Simulation summary

Calculations on monoclinic La6Si2Te3Se (C2/m, monoclinic) with r2SCAN+rVV10 yield a reflectivity at 450 nm of 30 %, a reflectivity at 550 nm of 29 %, a reflectivity at 633 nm of 28 % and a reflectivity at 650 nm of 28 %.